At the PBEsol on HSE06 geometries level, the (S_Si + C_i) complex in diamond cubic Si (charge +1, spin 1/2, about Cs symmetry, nucleus: Si with 1 C at 1.89 Å and 3 Si at 2.34 to 2.43 Å, 1.89 Å from the atom with the most spin) (remark: another electronic state than HSE06's) shows a net spin within the atom's Voronoi cell of 0.013 electrons.